Calculated properties

monoclinic Zn2SnGeN4 (space group Pc, #7) ((010) plane strained biaxially by -1.5%, remaining dimensions unchanged) was studied in PBE+D3, where its mean electron mass equals 0.12 electron masses.
tetragonal PbSrTi2O6 (lead strontium titanium oxide) (space group P4mm, #99) (under uniaxial strain of -1.5% in the [110] direction) was studied in WC, where its mean electron mass equals 0.61 electron masses.
monoclinic TiSi3O8 (space group C2/m, #12) was studied in DFT (r2SCAN) (remark: doubtful), where its mean electron mass equals 2.54 electron masses.
Within DFT (LDA), trigonal ordered WS0.25Se1.75 (space group P3m1, #156) is found to have a mean electron mass of 0.54 electron masses.
Within DFT (LDA), cubic KBaPbNbO6 (space group F-43m, #216) is found to have a mean electron mass of 0.29 electron masses.
monoclinic ordered In0.8Ga0.2P (space group Cm, #8) (-3% (010) biaxial strain) was studied in DFT (LDA), where its mean electron mass equals 0.08 electron masses.
tetragonal ordered Sc0.5In0.5N (space group P4/mmm, #123) was studied in DFT (LDA) (remark: doubtful), where its mean electron mass equals 0.30 electron masses.
Within DFT (r2SCAN), trigonal In3GaSe3S (space group P3m1, #156) (+1% (0001) biaxial strain) is found to have a mean electron mass of 0.11 electron masses.
Within DFT-PBE, marcasite FeS2 (space group Pnnm) is found to have a mean electron mass of 1.52 electron masses.
Within DFT (r2SCAN), trigonal PbZnS2 (lead zinc sulfide) (space group P3m1, #156) is found to have a mean electron mass of 0.46 electron masses.
monoclinic ordered Sc0.6Ga0.4N (space group C2/m, #12) ((001) plane strained biaxially by -2.25%, remaining dimensions unchanged) was studied in WC (remark: doubtful), where its mean electron mass equals 0.40 electron masses.
Within GFN1-xTB (tight binding), HfZrTi2S8 (space group Cmm2) (+2% biaxial strain in the (001) plane) is found to have a mean electron mass of 2.86 electron masses.
Within revPBE, tetragonal Ba3ZrHf2O9 (barium zirconium hafnium oxide) (space group P4/mmm, #123) (under uniaxial strain of -3% in the [001] direction) is found to have a mean electron mass of 0.49 electron masses.
Within DFT (LDA), trigonal Ga3PAs2 (space group P3m1, #156) (P = 6 GPa) is found to have a mean electron mass of 0.17 electron masses.
Within DFT (LDA), monoclinic CdSnGe2O7 (space group C2, #5) (-1.6% (001) biaxial strain) is found to have a mean electron mass of 0.24 electron masses.
orthorhombic Mg3Zn4S3Se4 (space group Imm2, #44) (-1.5% (001) biaxial strain) was studied in DFT-PBEsol, where its mean electron mass equals 0.16 electron masses.
NaLi3C2O6 (space group C2/m) (at 12 GPa) was studied in DFT-PBE, where its mean electron mass equals 1.78 electron masses.
trigonal CsTlBr2 (cesium thallium bromide) (space group P-3m1, #164) was studied in SCAN, where its mean electron mass equals 0.42 electron masses.
Within PW91, Li4AsH (space group I41/a) is found to have a mean electron mass of 0.32 electron masses.
Within DFT (r2SCAN), Ge5SSeTe3 (space group Cm) is found to have a mean electron mass of 0.21 electron masses.
orthorhombic AuAlF4 (gold aluminum fluoride) (space group Cmmm, #65) was studied in DFT (r2SCAN), where its mean electron mass equals 0.81 electron masses.
Within vdW-DF, WMoSe4 (space group P-6m2) is found to have a mean electron mass of 0.55 electron masses.
Within DFT-PBE, Sr4HgSnS6 (space group P-3m1) is found to have a mean electron mass of 0.48 electron masses.
orthorhombic CsCu2Br3 (cesium copper bromide) (space group Cmcm, #63) was studied in DFT-PBEsol, where its mean electron mass equals 0.30 electron masses.